DFT-r2SCAN predicts that the Al impurity in a Σ3 [1-10](112) symmetric tilt boundary of FCC Ir (1.38 solute atoms per nm²) (remark: this method missed its lab check) has a segregation energy from its most stable site in bulk Ir (negative if bound) (most stable site) of -0.08 eV.